Calculated properties

Within r²SCAN+rVV10, non-crystalline B46H29C15N10 (1.851 g/cm3) (remark: a learned potential made the glass) is found to have an ε∞ of 5.81 and a static permittivity εs of 7.82.

amorphous Al70Zr24Si6 oxynitride with 50% N was studied in r²SCAN+rVV10 (remark: a learned potential made the glass), where its ε∞ equals 4.36 and its static permittivity εs equals 14.7.

Within r²SCAN+rVV10, Nb19Ti11.2O69.8 glass (remark: a learned potential made the glass) is found to have an ε∞ of 5.02 and a static permittivity εs of 28.7.

germanium-arsenic-tellurium-selenium glass (8 at.% Ge, 28 at.% As, 40 at.% Te and 24 at.% Se) was studied in r²SCAN+rVV10 (remark: a learned potential made the glass), where its ε∞ equals 12.9 and its static permittivity εs equals 19.7.

Within r²SCAN+rVV10, Al16.4La15.5Mg10.1O58 glass (remark: a learned potential made the glass) is found to have an ε∞ of 3.43 and a static permittivity εs of 15.5.

Within r²SCAN+rVV10, Hf18.1Al12.8Zr4.6O64.5 glass (remark: a learned potential made the glass) is found to have an ε∞ of 3.92 and a static permittivity εs of 16.4.

Within r²SCAN+rVV10, germanium-arsenic-sulfur glass (10 at.% Ge, 32 at.% As and 58 at.% S) (remark: a learned potential made the glass) is found to have an ε∞ of 5.66 and a static permittivity εs of 7.80.

Si19.8Al8.8Y8.1O60.2N3.2 glass was studied in r²SCAN+rVV10 (remark: a learned potential made the glass), where its ε∞ equals 2.76 and its static permittivity εs equals 8.09.

Nb/Pb-doped TiO2 glass (9 cation % Nb and 6 cation % Pb) was studied in r²SCAN+rVV10 (remark: a learned potential made the glass), where its ε∞ equals 5.50 and its static permittivity εs equals 33.4.

Within r²SCAN+rVV10, Al-doped ZrO2 glass (24 cation % Al) (remark: a learned potential made the glass) is found to have an ε∞ of 4.35 and a static permittivity εs of 20.5.

Within r²SCAN+rVV10, Si0.589C0.333N0.078:H glass (10 at.% H, 2.502 g/cm3) (remark: a learned potential made the glass) is found to have an ε∞ of 8.89 and a static permittivity εs of 13.1.

Mg-doped SiO2 glass (6 cation % Mg) was studied in r²SCAN+rVV10 (remark: a learned potential made the glass), where its ε∞ equals 2.13 and its static permittivity εs equals 3.90.

amorphous As44Si20Se36 was studied in r²SCAN+rVV10 (remark: a learned potential made the glass), where its ε∞ equals 7.46 and its static permittivity εs equals 9.21.

Within r²SCAN+rVV10, amorphous Ta62Ba15Zr13Ge10 oxide (remark: a learned potential made the glass) is found to have an ε∞ of 4.07 and a static permittivity εs of 17.3.

Within r²SCAN+rVV10, amorphous Sn51In41W8 oxide (remark: a learned potential made the glass) is found to have an ε∞ of 4.29 and a static permittivity εs of 16.3.

Hf35.2Al3.9O30.5N30.5 glass was studied in r²SCAN+rVV10 (remark: a learned potential made the glass), where its ε∞ equals 5.84 and its static permittivity εs equals 25.1.

Within r²SCAN+rVV10, Si16Ge10.1Al4.5B4.2O65.2 glass (remark: a learned potential made the glass) is found to have an ε∞ of 2.38 and a static permittivity εs of 5.02.

Hf0.8Al0.2O0.76N0.76 glass was studied in r²SCAN+rVV10 (remark: a learned potential made the glass), where its ε∞ equals 5.57 and its static permittivity εs equals 23.0.

amorphous La53Zr40Te7 oxide was studied in r²SCAN+rVV10 (remark: a learned potential made the glass), where its ε∞ equals 4.34 and its static permittivity εs equals 23.8.

Hf19.5Y16.6O63.9 glass was studied in r²SCAN+rVV10 (remark: a learned potential made the glass), where its ε∞ equals 4.24 and its static permittivity εs equals 20.7.

Within r²SCAN+rVV10, Hf11.2Al10.9Ti7.6Y6.5O63.8 glass (remark: a learned potential made the glass) is found to have an ε∞ of 4.10 and a static permittivity εs of 18.5.

Ti24.1Al6.8Nb3.1O66 glass was studied in r²SCAN+rVV10 (remark: a learned potential made the glass), where its ε∞ equals 5.10 and its static permittivity εs equals 25.5.

Zr11.8Hf8.6Nb7.6Y4.9O67.1 glass was studied in r²SCAN+rVV10 (remark: a learned potential made the glass), where its ε∞ equals 4.69 and its static permittivity εs equals 23.2.

amorphous Si71B24P5 oxide was studied in r²SCAN+rVV10 (remark: a learned potential made the glass; the cells have voids), where its ε∞ equals 2.12 and its static permittivity εs equals 3.70.

Si25.6Ba12.1Mg5.6O32.3N24.4 glass was studied in r²SCAN+rVV10 (remark: a learned potential made the glass), where its ε∞ equals 3.35 and its static permittivity εs equals 11.3.

Within r²SCAN+rVV10, Sn18.2In8.2Hf6.1Zn3.2O64.2 glass (remark: a learned potential made the glass) is found to have an ε∞ of 4.30 and a static permittivity εs of 15.8.

indium-germanium-antimony-selenium glass (5 at.% In, 9 at.% Ge, 23 at.% Sb and 63 at.% Se) was studied in r²SCAN+rVV10 (remark: a learned potential made the glass), where its ε∞ equals 9.35 and its static permittivity εs equals 20.3.

amorphous Sn75W15In10 oxide was studied in r²SCAN+rVV10 (remark: a learned potential made the glass), where its ε∞ equals 4.32 and its static permittivity εs equals 16.0.

Al11.3Ge2.5Te21.5O64.8 glass was studied in r²SCAN+rVV10 (remark: a learned potential made the glass), where its ε∞ equals 3.73 and its static permittivity εs equals 14.7.

germanium-silicon-selenium glass (44 at.% Ge, 23 at.% Si and 33 at.% Se) was studied in r²SCAN+rVV10 (remark: a learned potential made the glass), where its ε∞ equals 13.1 and its static permittivity εs equals 18.3.

Within r²SCAN+rVV10, Ta14.9Hf8.1Al4.7Nb3.4O68.9 glass (remark: a learned potential made the glass) is found to have an ε∞ of 4.00 and a static permittivity εs of 17.5.

Within r²SCAN+rVV10, arsenic-antimony-selenium glass (13 at.% As, 34 at.% Sb and 53 at.% Se) (remark: a learned potential made the glass) is found to have an ε∞ of 11.2 and a static permittivity εs of 23.7.